Calculated properties

- (50-51) TB in TaN (WC structure): r2SCAN meta-GGA (remark: not checked against measurements; a lower structure may exist) specific grain boundary energy 2.638 J/m², excess volume per area, ΔV/A 0.40 Å
- asymmetric 37° grain boundary (-3 1 5)/(7 -3 -8) in L10 TiAl: DFT (PBEsol) (remark: not checked against measurements; sensitive to the k-points) specific grain boundary energy 1.3 J/m²